Computed values

Formula; Space group; System; Functional; Remark; Result
amorphous oxide with a metal composition of In:Ga:Zn = 1:3:2; -; "Ga atom (bonded to 5 O; to 4 O without the defect; 3.53 Å from the defect) at interstitial H (charge -1; as H on metal; nearest metals In at 1.8 Å, Zn at 2.2 Å, Zn at 2.9 Å, Zn at 2.9 Å and Ga at 3.1 Å)"; HSE06 on r2SCAN geometries; "such values missed their lab check; a learned potential made the glass; usually not the lowest form at this charge; includes a lasting rearrangement of the glass; the sign means little, as η is near 1"; ⁷¹Ga quadrupolar coupling constant C_Q -20.9 MHz
amorphous oxide with a metal composition of In:Ga:Zn = 1:1:2; -; "Zn atom (neighbours O at 2.02, 2.04, 2.04 and 2.13 Å; H at 1.67 Å; nearest metal Zn at 2.82 Å; 1.66 Å from the defect) at interstitial H (charge -1; as H on metal; nearest metals Zn at 1.7 Å, In at 1.9 Å, Zn at 2.3 Å, Zn at 2.9 Å and Ga at 3.1 Å)"; HSE06 on r2SCAN geometries; "such values missed their lab check; a learned potential made the glass; usually not the lowest form at this charge; includes a lasting rearrangement of the glass"; "⁶⁷Zn C_Q 27.8 MHz; quadrupolar asymmetry parameter ηQ 0.15"
the reaction Ir(Cp)* → Ir(cyclo[CCHCHCHCH])* + H* on Al/Ir-terminated IrAl(110); -; -; RPBE//rev-vdW-DF2; -; Ea from the adsorbed reactant 1.35 eV
amorphous In-Ga-Zn oxide (In:Ga:Zn = 1:3:6); -; "O atom (neighbours Zn at 1.90 Å (which has 4 O), Zn at 1.92 Å (4 O), Zn at 1.92 Å (3 O), Zn at 2.08 Å (3 O); 2.48 Å from the defect) with the most spin in its sphere at an O vacancy holding two H (charge +1; as two H on metals; the missing O was bonded to 4 Zn; nearest metals Zn at 1.8 Å, Zn at 2.1 Å, Zn at 2.5 Å, Zn at 2.8 Å and Ga at 3.4 Å)"; r²SCAN; "a learned potential made the glass; the structure isn't a minimum in HSE06; this form is never the stable one in HSE06"; "spin-up minus spin-down s-electron count in the atomic PAW sphere 0.003 electrons; p-electron spin moment of the atom within its PAW sphere 0.184 electrons"
the gas-phase abstraction ScBr3 + SiH3 → ScBr2 + SiH3Br; -; -; transition-state theory with Eckart tunneling on r2SCAN-D4//ωB97X-D3(BJ); "not checked against measurements; in ωB97M-V at 300 °C it's limited by the products' separation, so only an upper bound; overstated, as the saddle lies below the reactants"; "log10 of the high-pressure-limit rate constant (cm³ molecule⁻¹ s⁻¹) at 100 °C -20.2; log10 of the high-pressure-limit rate constant (cm³ molecule⁻¹ s⁻¹) at 200 °C -18.0; log10 of the high-pressure-limit rate constant (cm³ molecule⁻¹ s⁻¹) at 300 °C -16.5; log10 of the high-pressure-limit rate constant (cm³ molecule⁻¹ s⁻¹) at 400 °C -15.4"
polar orthorhombic (Pca21) Hf0.5Zr0.5O2 with Ca on 3.12% of the cation sites and compensating vacancies on 1.56% of the O sites; -; stress-free, one quasi-random Zr16Hf15CaO63 cell, uniform polarization reversal with the polar and spacer layers swapping roles; r2SCAN+rVV10; not checked against measurements; "energy difference between the reversed and initial states at fixed dopant positions 16.9 meV per formula unit; ½ΔP on switching, c-axis component 49.4 μC cm⁻²"
c-Si; -; complex formed by an interstitial O atom and a N substitutional (O(i)–N(Si)), charge -1, C1 symmetry, atom: the defect's O, with 2 Si as neighbours; r²SCAN; -; "Einstein frequency along the stiffest axis (all other atoms fixed) 970 1/cm; Einstein wavenumber along the intermediate principal axis (all other atoms fixed) 304 1/cm; single-atom vibrational frequency in the softest direction with all other atoms frozen 190 1/cm"
Sc2AlSi2; P4/mbm; r2SCAN structure; GGA-PBEsol; -; Fermi velocity averaged over the Fermi surface 4.68 ×10⁵ m/s
surface reaction CHOH* → HCO* + H* on the Si-terminated MnP-type RhSi(011) surface (axes b < a < c); -; -; harmonic transition-state theory on optB88-vdW//rev-vdW-DF2; the same calculation in rev-vdW-DF2 missed its lab check on barriers; "decadic logarithm of the forward rate coefficient in s⁻¹ at 200 °C 9.8; decadic logarithm of the forward rate coefficient in s⁻¹ at 300 °C 10.4; decadic logarithm of the forward rate coefficient in s⁻¹ at 400 °C 10.9; log10 of the backward rate constant in site⁻¹ s⁻¹ at 300 °C and unit coverages 6.0"
N(Si)2(Ga) dangling-bond defect near the interfaces of Si3N4 with the polar faces of Al0.25Ga0.75N; -; 1.1 Å into the amorphous Si3N4 from interface 1, the metal face, (0001), of Al0.25Ga0.75N against Si3N4, total charge 0, reaction: N• + H2 → N-H + H; RPBE; "one path at one site in one model; the released atom ends up bonded, not free; more than one step, with one saddle converged; not checked against measurements"; ΔETS vs. DB⁰ + H2(g) 2.39 eV
4H-SiC; P63mc; Ni incorporated on the Si sublattice (Ni(Si)), at the h site of Si, total magnetic moment 2 μ_B for q = 0 and 3 μ_B for q = -1; HSE06; -; "E(-/0) - E_VBM 0.83 eV; E_CBM - E(-/0) 2.31 eV"
a free-standing (100) film of 6 cation layers cut from antipolar orthorhombic (Pbca) HfO2; -; indexed on a 10.0 × 5.2 × 5.0 Å cell, at +3% biaxial strain, bare; r2SCAN on r2SCAN+rVV10 geometries; not checked against measurements; energy of the corresponding bulk at the same strain with respect to unstrained monoclinic (P21/c) bulk 114.2 meV per cation